tetragonal SrRhPdP2 [#119] was studied in DFT-r2SCAN, where its DOS within ~0.2 eV of E_F equals 0.597 states/eV per atom. Within HISS, the (11-20) surface of BaAgSi [P63/mmc] (8.7 Å film) is found to have a DOS within ~0.2 eV of E_F of 0.657 states/eV per atom. tetragonal Sc4ZrRh5 [#123] was studied in r2SCAN+D3(BJ) (remark: doubtful), where its DOS within ~0.2 eV of E_F equals 0.450 states/eV per atom. Within HISS, monoclinic CrPtNi3(100) surface [#12] (film 6.3 angstroms in thickness) (remark: doubtful) is found to have a DOS within ~0.2 eV of E_F of 0.556 states/eV per atom. Within HISS, tetragonal Nb5Pd4Au [#123] is found to have a DOS within ~0.2 eV of E_F of 0.617 states/eV per atom. The (010) surface of Au2GeBi2 [P-1] (18.0 Å film) was studied in DFT (LDA), where its DOS within ~0.2 eV of E_F equals 0.423 states/eV per atom. Within HISS, the (010) surface of Ba3Al2GeSi [Imm2] (12.5 Å film) is found to have a DOS within ~0.2 eV of E_F of 0.468 states/eV per atom. The (010) surface of Y6PSe3S2 [C2/m] (17.7 Å film) was studied in HISS, where its DOS within ~0.2 eV of E_F equals 0.354 states/eV per atom. hexagonal Y2Ni3Cu(10-10) surface [#194] (film 8.8 angstroms in thickness) was studied in DFT-r2SCAN, where its DOS within ~0.2 eV of E_F equals 0.687 states/eV per atom. Within DFT-r2SCAN, a film with its surfaces parallel to the (100) planes of LaPdSb2 (around 9 angstroms thick, outermost antimony swapped out for arsenic) is found to have a DOS within ~0.2 eV of E_F of 0.509 states/eV per atom. Within vdW-DF-C09, orthorhombic V3Cu [#65] is found to have a DOS within ~0.2 eV of E_F of 0.927 states/eV per atom and an average Fermi velocity of 3.242 10⁵ m/s. Within DFT-HSE06, monoclinic Y6P5As(010) surface [#12] (film 17.9 angstroms in thickness) is found to have a DOS within ~0.2 eV of E_F of 0.090 states/eV per atom. Within r2SCAN+SOC, hexagonal Y3PdAl5 [#189] is found to have a DOS within ~0.2 eV of E_F of 0.290 states/eV per atom. Within vdW-DF3-opt1, tetragonal TiNi2Cu(110) surface [#123] (film 10.7 angstroms in thickness) is found to have a DOS within ~0.2 eV of E_F of 0.470 states/eV per atom. tetragonal InSn3Se4(110) surface [#123] (film 5.9 angstroms in thickness) was studied in DFT-r2SCAN, where its DOS within ~0.2 eV of E_F equals 0.156 states/eV per atom. hexagonal Ti3AsSe3(0001) surface [#176] (film 5.3 angstroms in thickness) was studied in DFT-r2SCAN, where its DOS within ~0.2 eV of E_F equals 0.584 states/eV per atom. orthorhombic Pd2PtGe2(010) surface [#36] (film 20.4 angstroms in thickness) was studied in MS-B86bl, where its DOS within ~0.2 eV of E_F equals 0.291 states/eV per atom. tetragonal FePt2Au(110) surface [#123] (film 5.9 angstroms in thickness) was studied in v2-sregTM, where its DOS within ~0.2 eV of E_F equals 0.766 states/eV per atom, its spin polarization around the Fermi energy equals -48.62 % and its maximum local spin moment equals 3.273 μ_B. Within DFT-PBEsol, cubic CuGaGe(110) surface [#216] (film 8.2 angstroms in thickness) is found to have a DOS within ~0.2 eV of E_F of 0.294 states/eV per atom. monoclinic Hf2Mo3Ge4(100) surface [#14] (film 12.8 angstroms in thickness) was studied in vdW-DF2, where its DOS within ~0.2 eV of E_F equals 0.701 states/eV per atom. Within GAM, a (100) film of BaRh2GeP (about 8 Å thick, with Co for the outermost Rh) is found to have a DOS within ~0.2 eV of E_F of 0.433 states/eV per atom. Within r2SCAN+rVV10, the (110) surface of TaPt [Pmma] (9.5 Å film) is found to have a DOS within ~0.2 eV of E_F of 0.899 states/eV per atom. Within DFT (LDA), triclinic FeCo4Ni7(001) surface [#2] (film 12.0 angstroms in thickness) is found to have a DOS within ~0.2 eV of E_F of 1.186 states/eV per atom, a spin polarization around the Fermi energy of -72.89 % and a maximum local spin moment of 2.716 μ_B. tetragonal Co4ZnGa3(110) surface [#123] (film 6.0 angstroms in thickness) was studied in DFT-r2SCAN, where its DOS within ~0.2 eV of E_F equals 0.401 states/eV per atom, its spin polarization around the Fermi energy equals -7.28 % and its maximum local spin moment equals 1.582 μ_B.